2H-AlN, calcium incorporated on the aluminum sublattice (CaAl), charge 0, spin 1/2, about Cs symmetry, nucleus: N with 4 Al at 1.86 to 1.90 Å, 2.78 Å from the atom with the most spin, mean of 2 alike by HSE06 → a_iso(¹⁴N) 3.71 MHz, dipolar hyperfine coupling T of ¹⁴N (A∥ = A_iso + 2T) 3.29 MHz, quadrupolar coupling constant CQ for nitrogen-14 -0.08 MHz, spin density integrated over the atom's Voronoi cell 0.057 electrons, l = 0 projected spin population in the atom's PAW sphere 0.002 electrons, p-orbital spin population in the atom's PAW sphere 0.043 electrons
BN in F-43m, Co on B's site, charge +1, spin 1/2, about Cs symmetry, nucleus: N with 3 B at 1.52 to 1.57 Å and 1 Co at 1.74 Å, 1.74 Å from the atom with the most spin by r²SCAN on HSE06 geometries (remark: in a test radical the isotropic part was over 25% off the all-electron value) → a_iso(¹⁴N) 10.4 MHz, dipolar hyperfine coupling T of ¹⁴N (A∥ = A_iso + 2T) 7.58 MHz
wurtzite GaN in P63mc, Li on Ga's site next to O on N's site, charge +1, spin 1, about C1 symmetry, nucleus: N with 3 Ga at 1.90 to 1.92 Å and 1 Li at 1.94 Å, 3.35 Å from the atom with the most spin by HSE06 → a_iso(¹⁴N) 3.76 MHz, dipolar hyperfine coupling T of ¹⁴N (A∥ = A_iso + 2T) 2.02 MHz, quadrupolar coupling constant CQ for nitrogen-14 -1.35 MHz, EFG asymmetry parameter η 0.11, spin density integrated over the atom's Voronoi cell 0.086 electrons, l = 0 projected spin population in the atom's PAW sphere 0.004 electrons